Compound, Space group, Case, Theory, Result
orthorhombic PtSi, Pnma, "(010) surface, 7.3 Å film", DFT (PBE), mean distance to the nearest neighbour 2.390 Å; distance between the film's outermost nuclei 5.407 Å; shortest distance between two atoms 2.363 Å
Ti4NbN5, I4/m, "(100) surface, 13.5 Å film", DFT (PBE), mean distance to the nearest neighbour 2.054 Å; distance between the film's outermost nuclei 12.87 Å; shortest distance between two atoms 1.905 Å
HgZnSe2, P3m1, "(11-20) surface, 6.2 Å film", DFT (PBEsol), mean distance to the nearest neighbour 2.454 Å; distance between the film's outermost nuclei 4.670 Å; shortest distance between two atoms 2.381 Å
WTiTeSe3, -, two-dimensional (2D) nanosheet, DFT (PBEsol), mean distance to the nearest neighbour 2.560 Å; height between the outermost atoms 3.513 Å; lattice constant b 5.939 Å; mean distance from Te to its 3 nearest neighbours 2.745 Å; mean distance from Se to its 3 nearest neighbours 2.538 Å
WMoSi4, Cmmm, "(010) surface, 11.7 Å film", DFT (PBEsol), mean distance to the nearest neighbour 2.546 Å; distance between the film's outermost nuclei 10.23 Å; shortest distance between two atoms 2.503 Å
rocksalt ZrN, Fm-3m, "(001) surface plane, 11.5 Å slab", DFT (PBE), mean distance to the nearest neighbour 2.254 Å; distance between the film's outermost nuclei 9.323 Å; shortest distance between two atoms 2.186 Å
ordered Cd0.6Hg0.2Zn0.2Te, Cm, "(010) surface plane, 4.5 Å slab", DFT (PBEsol), mean distance to the nearest neighbour 2.672 Å; distance between the film's outermost nuclei 2.974 Å; shortest distance between two atoms 2.552 Å
ordered Zr0.5Ti0.5Si, -, "(100)-oriented slab, roughly 8 angstroms thick, using the ordered phase's crystallographic axes, outermost titanium atoms replaced by tantalum", DFT (PBE), mean distance to the nearest neighbour 2.514 Å; height between the outermost atoms 5.839 Å; distance from a replaced site to the nearest atom of the rest of the film 2.495 Å
ordered In0.5Ga0.5S, R3m, "two-dimensional (2D) nanosheet, thickness 1 layer", PBE+D3(BJ), mean distance to the nearest neighbour 2.446 Å; height between the outermost atoms 4.942 Å; lattice constant a 3.728 Å
hexagonal Gd2O3, P-3m1, "(0001) surface plane, 17.5 Å slab", DFT (PBEsol), mean distance to the nearest neighbour 2.300 Å; distance between the film's outermost nuclei 15.85 Å; shortest distance between two atoms 2.229 Å
CdHg2Te3, Imm2, "(010) surface plane, 6.9 Å slab", DFT (PBEsol), mean distance to the nearest neighbour 2.770 Å; distance between the film's outermost nuclei 4.944 Å; shortest distance between two atoms 2.756 Å
dhcp Co, -, "(0001) surface plane, 14.1 Å slab", DFT (PBE), mean distance to the nearest neighbour 2.443 Å; distance between the film's outermost nuclei 12.02 Å; shortest distance between two atoms 2.421 Å
HfWN2, P-6m2, "(11-20) surface plane, 4.4 Å slab", DFT (PBEsol), mean distance to the nearest neighbour 2.087 Å; distance between the film's outermost nuclei 2.958 Å; shortest distance between two atoms 2.015 Å
dhcp Al, P63/mmc, "(0001) surface, 16.5 Å film", DFT (PBEsol), mean distance to the nearest neighbour 2.824 Å; distance between the film's outermost nuclei 14.22 Å; shortest distance between two atoms 2.824 Å
MgZrSb2, R-3m, "(11-20) surface plane, 6.0 Å slab", DFT (PBEsol), mean distance to the nearest neighbour 2.868 Å; distance between the film's outermost nuclei 4.462 Å; shortest distance between two atoms 2.816 Å
Hg3SeTe2, P3m1, "(11-20) surface, 6.8 Å film", DFT (PBEsol), mean distance to the nearest neighbour 2.699 Å; distance between the film's outermost nuclei 5.040 Å; shortest distance between two atoms 2.604 Å
TiRuNiGa, P4mm, "(110) surface plane, 8.7 Å slab", DFT (PBEsol), mean distance to the nearest neighbour 2.496 Å; distance between the film's outermost nuclei 6.919 Å; shortest distance between two atoms 2.431 Å
LaYO3, P3m1, "(11-20) surface plane, 5.7 Å slab", DFT (PBEsol), mean distance to the nearest neighbour 2.198 Å; distance between the film's outermost nuclei 4.397 Å; shortest distance between two atoms 2.062 Å
TaW2, P-3m1, "(10-10) surface plane, 3.9 Å slab", DFT (PBE), mean distance to the nearest neighbour 2.507 Å; distance between the film's outermost nuclei 2.297 Å; shortest distance between two atoms 2.374 Å
NbWSi4, C2/m, "(100) surface plane, 8.0 Å slab", DFT (PBE), mean distance to the nearest neighbour 2.568 Å; distance between the film's outermost nuclei 6.434 Å; shortest distance between two atoms 2.547 Å
AlB2N2P, Imm2, "(100) surface plane, 5.3 Å slab", DFT (PBEsol), mean distance to the nearest neighbour 1.622 Å; distance between the film's outermost nuclei 4.694 Å; shortest distance between two atoms 1.482 Å
B1 YN, -, "(110) surface plane, 3.4 Å slab", DFT (PBEsol), mean distance to the nearest neighbour 2.145 Å; distance between the film's outermost nuclei 1.446 Å; shortest distance between two atoms 2.145 Å
In2TeSe, P3m1, "sheet, 2 layers", r2SCAN+D3(BJ), mean distance to the nearest neighbour 2.741 Å; height between the outermost atoms 13.89 Å; mean spacing of the layers 8.335 Å
PtSTe, P3m1, "(11-20) surface, 9.6 Å film", DFT (PBEsol), mean distance to the nearest neighbour 2.433 Å; distance between the film's outermost nuclei 7.916 Å; shortest distance between two atoms 2.285 Å
ZnWO4, P2/c, "(001) surface, 7.4 Å film", DFT (PBEsol), mean distance to the nearest neighbour 1.857 Å; distance between the film's outermost nuclei 6.771 Å; shortest distance between two atoms 1.772 Å
ordered Sn0.5Ge0.5Sb2Se2Te2, Cm, "two-dimensional (2D) nanosheet, 2L", rVV10, mean distance to the nearest neighbour 2.891 Å; height between the outermost atoms 24.78 Å; mean spacing of the layers 13.72 Å
PdNiSi2, Pmm2, "(110) surface plane, 4.6 Å slab", DFT (r2SCAN), mean distance to the nearest neighbour 2.335 Å; distance between the film's outermost nuclei 2.603 Å; shortest distance between two atoms 2.262 Å
AuCuSn2, P-3m1, "(10-10) surface plane, 7.5 Å slab", DFT (PBE), mean distance to the nearest neighbour 2.680 Å; distance between the film's outermost nuclei 5.691 Å; shortest distance between two atoms 2.665 Å
Ni3In2Sb2, Cm, "(010) surface plane, 4.1 Å slab", DFT (PBE), mean distance to the nearest neighbour 2.529 Å; distance between the film's outermost nuclei 2.864 Å; shortest distance between two atoms 2.480 Å
TaWMo, Fmm2, "(100) surface plane, 6.4 Å slab", DFT (PBEsol), mean distance to the nearest neighbour 2.587 Å; distance between the film's outermost nuclei 4.794 Å; shortest distance between two atoms 2.540 Å
Ge4Si3C, Cm, "(010) surface plane, 7.5 Å slab", DFT (PBEsol), mean distance to the nearest neighbour 2.157 Å; distance between the film's outermost nuclei 6.603 Å; shortest distance between two atoms 1.800 Å
ZrSnTe4, P2/m, "two-dimensional (2D) nanosheet, 2L", PBE+D3(BJ), mean distance to the nearest neighbour 2.901 Å; height between the outermost atoms 10.24 Å; mean spacing of the layers 6.618 Å